Calculations on Mg2TeS [R3m] with r²SCAN+rVV10 yield an average volume per atom of 28 Å3/atom.

Calculations on InNi₆Ta [P6₃/mmc, hexagonal] with r²SCAN yield an incompressibility of 210 GPa.

Calculations on tetragonal BiOBr [P4/nmm] with rev-vdW-DF2 yield a net magnetization of 0.0 μB/atom.

Calculations on ordered In₁.₅Ga₀.₅O₃ [R3, rhombohedral] with r²SCAN+rVV10 with independent particles and HSE06's gap, at long wavelengths yield an IPA birefringence Δn(0) in the static limit of 0.047 and an independent-particle refractive index in the long-wavelength limit of 2.00.

With r²SCAN, we obtain for ScAl2Ge2 [P-3m1] a net magnetization of 0.0 μB/atom.

Calculations on pyrite-type Se₂Zn(100) with r²SCAN+rVV10 yield a γ_surf of 0.4 J/m2.

Calculations on ordered Ba₀.₅Sr₀.₅V₂N₄ [P3̄1m, trigonal] with HSE yield a theoretical VBM–CBM gap of 2.3 eV.

Calculations on monoclinic FeGe with r²SCAN yield a shear modulus G of 67 GPa and a Young's modulus E of 168 GPa.

Calculations on GeNi₂Sc [P6₃/mmc, hexagonal] with GGA-PBEsol yield a square-wire resistivity ρ (w = 8 nm, T = 300 K) of 19.8 μΩ·cm.

With r²SCAN, we obtain for Sc3TaZn3 [R3m] an average volume per atom of 19 Å3/atom.

Calculations on C₂Sb₂Ti₃V [P3m1, trigonal] with r²SCAN yield an enthalpy of formation of -0.7 eV/atom.

With GGA-PBEsol, we obtain for the (120) surface of Ti4MoTe4 [I4/m] an E_vac − EF of 3.6 eV.

With r²SCAN+rVV10, we obtain for LaO₄Ta [Pbcm, orthorhombic] an enthalpy of formation of -3.5 eV/atom.

Calculations on rocksalt CaTe with AMSET without the carriers' screening of phonons (r²SCAN's bands fitted to HSE06's, with spin-orbit coupling) yield an electron mobility at 900 K (AMSET) of 15 cm2/V·s, a maximum n-type power factor at 900 K (AMSET) of 15.6 μW/(cm K²), a thermoelectric power from AMSET for 10¹⁹ electrons/cm³ at 900 K of -427 μV/K, a ZT at optimal n-type doping (T = 900 K, assumed κL) of 0.79, an electron drift mobility along the second-best axis at T = 900 K from AMSET of 15 cm2/V·s and a Fröhlich scattering rate for electrons in the pristine material at 900 K of 306.1 per ps.

Calculations on STlZr₃ [Pm3̄m, cubic] with r²SCAN yield an average interband ε2 from 800 to 2500 nm of 29.1, a mean absorption cross section per unit volume of a small sphere in water at wavelengths from 700 to 1350 nm of 5.8 μm² per μm³ and a mean absorption cross section per unit volume of a small sphere in water at wavelengths from 400 to 700 nm of 13.6 μm² per μm³.

With r²SCAN+DMFT at 600 K with no U on the anions, we obtain for LiVO(PO4)·2H2O [Cmce] a threshold energy hν for an absorption coefficient of 5 per μm (insulator, DMFT) of 5.1 eV, an α_sol (200 nm insulator film, DMFT) of 4 %, an optical absorption coefficient α at λ = 633 nm (DMFT) of 0.4 per μm, a DMFT reflectance at 633 nm of 8 % and a paramagnetic band gap in the DMFT optical calculation of 1.2 eV.

Calculations on GeNi [P2₁3, cubic] with r²SCAN yield an enthalpy of formation of -0.1 eV/atom.

Calculations on GeIn₂N₄Zn [Pc, monoclinic] with r²SCAN yield a mass density of 6.60 g/cm^3, an E_compound − E_competing phases of 16 meV per atom and an E_coh of 3.86 eV/atom.

With perturbation theory (r²SCAN), we obtain for stannite Cu₂S₄SiZn an ion-clamped dielectric constant passed to AMSET of 6.8.

With G0W0 from r²SCAN, we obtain for CN₃Zr₄ [R3̄m, rhombohedral] a G0W0 electron lifetime at 2 eV of 6.7 fs, an electron IMFP at 2 eV (G0W0) of 5.6 nm, an electron IMFP at 5 eV (G0W0) of 0.9 nm, a hot-hole lifetime at 2 eV (G0W0) of 12.6 fs and a hole IMFP at 2 eV (G0W0) of 7.4 nm.

With r²SCAN, we obtain for CrO₆TaTi [P4₂nm, tetragonal] a shear modulus G of 110 GPa and a Young's modulus E of 285 GPa.

With HSE, we obtain for SiTeS [P-1] an enthalpy of formation of -0.4 eV/atom.

With r²SCAN, we obtain for Ca₄Cu(001) [C2/m, monoclinic] a γ_surf of 0.5 J/m2.

Calculations on SrCeO3 [Pnma] with r²SCAN+rVV10 yield a mass density of 5.80 g/cm^3, an E_compound − E_competing phases of 27 meV per atom and an E_coh of 6.44 eV/atom. When it is measured, the density is 5.81 g/cm³ (orthorhombic perovskite, 298 K, theoretical density from lattice parameters, X-ray diffraction).

Calculations on monoclinic P₂Zn with r²SCAN yield a net magnetization of 0.0 μB/atom.

Calculations on GaMg₄Na(001) [Pmma, orthorhombic] with r²SCAN yield an E_vac − EF of 2.9 eV.

Calculations on GaIr₂Mn [Fm3̄m, cubic] with Meep, on r²SCAN yield a contrast of the reticle's dense line/space pattern of 94.0 % and a mask ΔBF between two pitches of 7.4 nm.

With Boltzmann equation in PET-OMat, on a structure that the potential relaxed and DFT didn't, we obtain for Mn₃Rb₂Te₄ [Ibam, orthorhombic] (temperature: 300) (remark: without scattering by spins) a lattice thermal conductivity along the b axis at 300 K from the Boltzmann transport equation with a machine-learning potential of 0.58 W/(m K) and a c-axis phonon thermal conductivity κph at T = 300 K (Boltzmann transport equation, MLFF) of 0.28 W/(m K).

Calculations on TiCuSi [Pnma] with r²SCAN yield a r2SCAN λ⟨ω²⟩ with spin-orbit correction where applied of 218 meV² and an α²F-weighted log-average phonon energy from r2SCAN, including any correction for SOC of 23.7 meV.

With r²SCAN, we obtain for the (110) surface of CuHg2InS4 [Pmn21] a γ_surf of 0.2 J/m2.

Calculations on BiSiTe₃ [P3̄1m, trigonal] with AMSET without the carriers' screening of phonons (r²SCAN's bands fitted to HSE06's, with spin-orbit coupling) yield a relative contribution of polar optical phonons to electron scattering in the pure crystal at 600 K of 95 %, an n-type power factor anisotropy at 600 K (AMSET, best-axis peak over worst-axis value at the same doping) of 7.8, an AMSET-calculated best-axis power factor (PF) at 600 K, maximized over electron concentration of 7.0 μW/(cm K²), an electrical conductivity at an electron concentration of 10¹⁹ cm⁻³ and 600 K (AMSET) of 151 S/cm and an electron drift mobility μ computed using AMSET at a carrier density of 10¹⁹ cm⁻³ and 600 K of 94 cm2/V·s.

Calculations on Ni₂PrSn₂ [I4/mmm, tetragonal] with r²SCAN+rVV10 yield an average volume per atom of 20 Å3/atom.